Computed values

Formula; Symmetry; Case; Functional; Remark; Result
InH2⁺ + PH3 + 2e⁻ channel in electron ionization of gas-phase InH2(PH3); -; -; ωB97M-V//ωB97X-D3(BJ); not checked against measurements; 0 K thermochemical threshold energy 6.95 eV
hexagonal ruthenium metal; P6_3/mmc; substitutional Mn solute on the Ru site at the (0001) deformation fault (I2); RPBE on r2SCAN geometries; not checked against measurements; E_seg at the site nearest the fault plane, negative for binding -0.144 eV
amorphous HfO2 with 6.7 OH/nm²; -; reaction O-H* + Ta(NMe2)5 → O-Ta(NMe2)4* + HNMe2 (first ligand exchange), cell cross-section 1.19 nm² parallel to the surface; ωB97M-V//r2SCAN+rVV10; "r2SCAN+rVV10 missed its lab check on barriers; a barrierless path may exist; a more strongly bound state lies off this path; one patch of a glass that a learned potential made"; activation barrier relative to the adsorbed state 0.19 eV
clean W(110); -; "reaction Hthd → C11H19O2* + H* (in which further bonds part too; Hthd = 2,2,6,6-tetramethyl-3,5-heptanedione (enol)), surface cell area 1.48 nm², p = 10 Pa"; transition-state theory on optB88-vdW//r2SCAN+rVV10; "r2SCAN+rVV10 missed its lab check on sticking probabilities; other bonds change too"; "log₁₀ of the net reaction rate per surface site (s⁻¹) at 150 °C, side reactions ignored 4.3; log₁₀ of the net reaction rate per surface site (s⁻¹) at 250 °C, side reactions ignored 4.2; log₁₀ of the net reaction rate per surface site (s⁻¹) at 350 °C, side reactions ignored 4.2; log₁₀ of the net reaction rate per surface site (s⁻¹) at 450 °C, side reactions ignored 4.2"
InGaZnO4 quenched into the amorphous state at 3 K ps⁻¹; -; Zn atom (bonded to 4 O at 1.90 to 2.00 Å), defect-free, melt-quenched sample 3; r2SCAN with semicore states; "such values missed their lab check; a learned potential made the glass"; C_Q(⁶⁷Zn) -19.3 MHz
clean Si(001)-2×1, strained by +1.5% in its plane; -; reaction GeH4(g) → GeH3* + H* (dissociative adsorption) at the two atoms of one dimer (bare Si and bare Si), 2.44 nm² cell; transition-state theory on HSE06-D3(BJ)//r2SCAN+rVV10; r2SCAN+rVV10 missed its lab check on barriers; "log10 of the rate constant in s⁻¹ from the adsorbed state at 800 °C 10.7; log10 of the rate constant in s⁻¹ from the adsorbed state at 1000 °C 11.0"
the reaction NHNH* → 2 NH* on Ir(111); -; -; RPBE//rev-vdW-DF2; not checked against measurements; energy of reaction with all species adsorbed separately -1.36 eV
glassy SiO2; -; reaction Si-O + H2O → Si-OH + H-O of one molecule with one Si-O bond, for one representative 1.62 Å Si–O bond, attacked Si coordinated by 4 O, leaving O by 2 Si, Si–O–Si angle 128°; r2SCAN on r2SCAN+rVV10 geometries; "not checked against measurements; a learned potential made the glass"; energy of the molecular precursor state relative to the gas-phase molecule plus the empty glass -0.19 eV
the aqueous cleavage of the Si-N bond of Si(NH2)3-N(SiH3)2 (a cluster model of silicon nitride) by H2SO4; -; 3 further explicit waters, etchant at 1 mol/L, its parts already together, associative path; r2SCAN-D4/SMD//B3LYP-D4; "this method missed its lab check; in ωB97M-V/SMD it lies below a neighboring minimum, so is no barrier from that side"; ΔG of TS2 vs. separated reactants (H transfer, 25 °C) -54.8 kJ mol⁻¹
amorphous Ga-Zn-O with Ga:Zn = 1:5; -; "Zn atom (bonded to 4 O; 2.45 Å from the defect) at interstitial H (charge +1; as a hydroxyl; nearest metals Zn at 2.4 Å, Zn at 2.4 Å, Zn at 2.6 Å, Zn at 2.8 Å and Zn at 2.8 Å)"; HSE06 on r2SCAN geometries; "such values missed their lab check; a learned potential made the glass; includes a lasting rearrangement of the glass"; C_Q(⁶⁷Zn) -19.2 MHz
fluorinated (10-10) facet of wurtzite-phase ZnO carrying 11.9 F per square nanometre; -; reaction Zn* + 2 F* + 2 Si(CH3)3(OCH3)(g) → Zn vacancy + Zn(OCH3)2(g) + 2 SiF(CH3)3(g) at a top Zn atom (originally bonded to 4 F and 1 O), simulation cell with a 1.34 nm² cross-section parallel to the surface; HSE06-D3(BJ)//r2SCAN+rVV10; "r2SCAN+rVV10 missed its lab check on which materials etch; the surface is metastable, as it has a lower form"; overall reaction energy, normalized per atom removed 2.35 eV
reaction Ti(CH3CH(CH3)O)4* + H* → Ti(CH3CH(CH3)O)3* + CH3CH(CH3)OH* on N/Ti-terminated TiN(100); -; -; RPBE//rev-vdW-DF2; "the saddle is only one stage's, and another may be higher; DFT didn't follow the whole path"; activation barrier with respect to the separately adsorbed reactants 1.14 eV
aqueous cleavage of the Ge-Ge bond of Ge(GeH3)(OH)2-GeH3 (a cluster model of germanium) by HF with H3O⁺; -; 3 more waters included explicitly, 1 mol dm⁻³ etchant with its components already associated, proceeds associatively; PBE0-D3(BJ)/SMD//B3LYP-D4; "this method missed its lab check; the change with temperature is unreliable; ωB97M-V's barriers for Ge and SiGe are far above those from measured etch rates"; log10 of the per-bond transition state theory rate in s⁻¹ at 80 °C with 1 M preformed etchant complex -9.9
clean Co(0001); -; "reaction [C6H5N]H* + Hf(NMe2)4 → [C6H5N]Hf(NMe2)3* + HNMe2 (Hf(NMe2)4 = tetrakis(dimethylamido)hafnium) at a full inhibitor layer of aniline (bound by aniline → C6H6N* + ½ H2; 2.0 per nm²), cell footprint 1.47 nm²"; r2SCAN+rVV10; "not checked against measurements; the separated products may be too high"; reaction energy from the separated reactants to the separated products -0.60 eV
gas-phase ion-pair formation e⁻ + SiMe(OMe)3 → SiMe(OMe)2⁺ + OCH3⁻ + e⁻; -; -; CCSD(T)//ωB97X-D3(BJ); not checked against measurements; 0 K thermochemical threshold energy 9.72 eV
1L-GeS in the SnS-type phase; -; at -2% strain along the armchair axis with the other axis held, uniform polarization reversal at fixed lattice, s is the path length over all atoms; r2SCAN+rVV10; not checked against measurements; "metal off-centering along the armchair direction at s = 0.2 Å 0.55 Å; metal off-centering along the armchair direction at s = 0.41 Å 0.40 Å; metal off-centering along the armchair direction at s = 0.64 Å 0.23 Å; metal off-centering along the armchair direction at s = 1.02 Å 0.02 Å; metal off-centering along the armchair direction at s = 1.35 Å 0.00 Å"